First-principles data

With DFT-r2SCAN, we obtain for substitutional Sn on the Si site at a perfect screw dislocation in Si [#227] (Burgers vector 1/2⟨110⟩, line along ⟨110⟩, core structure: glide set, reconstructed with a double period, one defect per 15.4 Å of line) a distance from Sn to its nearest atom (in the bulk, charge 0) of 2.53 Å, a Löwdin charge of Sn (in the bulk, charge 0) of 0.17 e and a relaxation volume (in the bulk, charge 0) of 11.8 Å³.